At the LDA on r2SCAN+rVV10 geometries level, an isolated slab with 5 metal-atom layers built from bulk ferroelectric Pca21 ZrO2 in the (111) orientation (polar c axis, 1×2 supercell, 3 OH⁻ adsorbed on the positive surface and as many H⁺ on the negative surface per 92 Å² cell) (remark: not checked against measurements) shows a polymorph energy of the bulk from which the slab was cut, measured from the monoclinic (P21/c) bulk of 40.1 meV per cation.

At the PBEsol on r2SCAN+rVV10 geometries level, a vacuum-separated HfO2 (111) slab containing 8 cation planes and constructed from the cubic structure (space group Fm-3m) (both faces clean, not allowed to lower its symmetry) (remark: not checked against measurements) shows a polymorph energy of the bulk from which the slab was cut, measured from the monoclinic (P21/c) bulk of 203.4 meV per cation.

At the one-shot HSE06 on r2SCAN+rVV10 orbitals and geometries level, a t-Hf0.5Zr0.5O2 (100) slab in vacuum (P42/nmc, 8 cation layers) (top and bottom each with 2 replacement(s) of one O by 2 F per 37 Å² cell, alternating atomic layers of Hf and Zr, (hkl) in the 3.6 × 3.6 × 5.2 Å setting) (remark: not checked against measurements) shows a polymorph energy of the bulk from which the slab was cut, measured from the monoclinic (P21/c) bulk of 125.5 meV per cation.